Calculated properties

Au2CuGa [Amm2] | DFT-r2SCAN | electrons per atom (filled shells, Au 5d): 9.7 | band centre from the Fermi level (filled shells, Au 5d): -5.12 eV | electrons per atom (filled shells, Cu 3d): 9.8 | band centre from the Fermi level (filled shells, Cu 3d): -2.73 eV | electrons per atom (filled shells, Ga 4s): 1.3 | band centre from the Fermi level (filled shells, Ga 4s): -7.02 eV
Ba-Pd-In compound BaPdIn4 [Pmma, No. 51] | DFT-r2SCAN | electrons per atom (filled shells, In 5p): 2.1 | band centre from the Fermi level (filled shells, In 5p): -2.98 eV
K2N4PTa [I-4, No. 82] | DFT-r2SCAN | electrons per atom (filled shells, K 3p): 6.0 | band centre from the valence band top (filled shells, K 3p): -13.96 eV | electrons per atom (filled shells, Ta 5d): 3.0 | band centre from the valence band top (filled shells, Ta 5d): -3.89 eV | electrons per atom (filled shells, P 3p): 1.1 | band centre from the valence band top (filled shells, P 3p): -5.64 eV
Sr-Ir-Pt-Sn compound Sr2Ir3PtSn4 [P-4m2, No. 115] | DFT-r2SCAN | electrons per atom (filled shells, Sn 5p): 2.8 | band centre from the Fermi level (filled shells, Sn 5p): -3.50 eV